DFT results

| crystal | space group | method | incompressibility [GPa] |
|---|---|---|---|
| GeSbAsTe | No. 160 | r2SCAN+rVV10 | 32 |
| SrGe3Si4 | No. 164 | r2SCAN | 72 |
| SnICl | No. 156 | r2SCAN | 10 |
| TlInO2 | No. 166 | r2SCAN+rVV10 | 111 |
| Ta2CP | No. 194 | r2SCAN | 252 |
| Fe2Ga | No. 139 | r2SCAN | 157 |
| ZnCoS2 | No. 160 | r2SCAN+rVV10 | 78 |
| Sr3Be4Si4B4O21 | No. 4 | r2SCAN | 105 |
| Ba2LaAs2Cl | P-3m1 | PBEsol | 39 |
| NaBaBr3 | No. 62 | r2SCAN | 27 |
| LiMg4Pd4GeSb3 | No. 25 | r2SCAN+rVV10 | 76 |
| NbIn4 | No. 229 | r2SCAN | 64 |
| Cs(OF2)(PF6) | No. 14 | r2SCAN+rVV10 | 13 |
| CsVW2S6 | P-62m | r2SCAN+rVV10 | 49 |
| B2P2O7F2 | R-3 | r2SCAN | 32 |
| KCd6ScTe8 | No. 164 | r2SCAN+rVV10 | 39 |